Calculated properties

r2SCAN gives BiNSc2 [No. 129] an orbital-resolved DOS at EF for Sc 3d (eV⁻¹ per Sc atom) of 0.12, an orbital-resolved DOS at EF for Bi 6s (eV⁻¹ per Bi atom) of 0.003, an orbital-resolved DOS at EF for Bi 6p (eV⁻¹ per Bi atom) of 0.11 and an orbital-resolved DOS at EF for N 2p (eV⁻¹ per N atom) of 0.023.
r2SCAN+rVV10 gives C2F4I2 [No. 14] a NN C–F separation of 1.34 Å and a NN C–I separation of 2.19 Å.
r2SCAN predicts that Ga2MnRh [No. 123] has a principal component of the electric field gradient at the manganese site of 3.74 ×10²¹ V/m², an electric field gradient asymmetry η at the manganese nucleus of 0.00, a magnitude of e²qQ/h at the Mn site of 29.8 MHz, a position of the highest-frequency peak in the manganese NQR spectrum of 8.94 MHz, a principal component of the electric field gradient at the rhodium site of 4.98 ×10²¹ V/m² and an electric field gradient asymmetry η at the rhodium nucleus of 0.00.
r2SCAN gives CaPtAl4 [Pmma] a ħω_p of 3.13 eV, a square root of the mean-square Fermi velocity of 5.85 ×10⁵ m/s, a ρλ of 32.9 ×10⁻¹⁶ Ω m², a minimum plasma frequency of 2.92 eV, a largest intraband plasma frequency of 3.37 eV and a ρ0λ along the best axis of 29.7 ×10⁻¹⁶ Ω m².
r2SCAN gives Mo2NaO8Tl3 [No. 164] a formation energy relative to the convex hull of 0.0 meV atom⁻¹, a cohesive energy per atom of 4.77 eV/atom, a ρ of 6.39 g cm⁻³ and a ΔHf (incl. SOC) of -1.777 eV/atom.
r2SCAN gives PdSn [No. 194] a volume-specific absorption cross-section σ_abs/V of a small sphere in H₂O (400–700 nm) of 18 μm²/μm³ and a volume-specific absorption cross-section σ_abs/V of a small sphere in H₂O (700–1350 nm) of 6.2 μm²/μm³.
r2SCAN gives iridium-193 Mössbauer spectra of Al2CoGaIr2Ti3 [No. 38] an Ir isomer shift relative to Ir metal of 1.40 mm/s.
r2SCAN predicts that Pd2SbY5 [No. 140] has an Im ε_inter at ħω = 0.5 eV of 73, an Im ε_inter at ħω = 0.75 eV of 50, an Im ε_inter at ħω = 1 eV of 35, an Im ε_inter at ħω = 1.25 eV of 29, an Im ε_inter at ħω = 1.5 eV of 21 and an Im ε_inter at ħω = 2 eV of 12.
r2SCAN + spin-orbit coupling gives Bi2F12Ra [No. 1] a SOC-corrected r2SCAN band gap of 3.26 eV.
r2SCAN predicts that BrH3Sr2 [No. 164] has a magnitude of e²qQ/h at the Br site of 19.0 MHz and a position of the highest-frequency peak in the bromine NQR spectrum of 9.48 MHz.
r2SCAN gives Nb3Cu2N [P4132] an E_form of -0.51 eV/atom.
r2SCAN predicts that Au3CoZn4 [No. 123] has a logarithmic volume derivative of the magnetic moment of 1.00 and a modulus of hydrostatic compression of 134 GPa.
r2SCAN+rVV10 predicts that Bi2SrY [No. 166] has an Im ε_inter at ħω = 0.5 eV of 8.6, an Im ε_inter at ħω = 0.75 eV of 23, an Im ε_inter at ħω = 1 eV of 16, an Im ε_inter at ħω = 1.25 eV of 7.9, an Im ε_inter at ħω = 1.5 eV of 9.8 and an Im ε_inter at ħω = 2 eV of 7.8.
r2SCAN predicts that Ge3La2Rh4Zn [No. 115] has an Im ε_inter at ħω = 3 eV of 13 and an Im ε_inter at ħω = 5 eV of 7.5.
r2SCAN+rVV10 predicts that C19H15N3O [P-1] has a NN C–H separation of 1.08 Å, a NN C–N separation of 1.15 Å, a NN C–O separation of 1.35 Å and a C–C nearest-neighbor distance of 1.39 Å.
r2SCAN gives Ga3La2Zn5 [No. 72] a mean Bader atomic volume of lanthanum of 22.9 Å^3, a mean Bader atomic volume of zinc of 17.6 Å^3 and a mean Bader atomic volume of gallium of 20.2 Å^3.